In₂O₃ (Ia-3) doped with sulfur to 9.5×10²⁰ cm⁻³ (2.08% of the oxygen sites), periodic array of neutral dopants, at the undoped r2SCAN lattice, site symmetry 1 by r²SCAN (remark: not checked against measurements) → interatomic distance from S averaged over its first nearest neighbors (1NN) 2.424 Å, distance from S to its closest neighboring atom 2.350 Å, d_max(S–NN) 2.490 Å, S off-centering distance 0.23 Å, mean nearest-neighbour distance at the substitution site in the pristine host 2.188 Å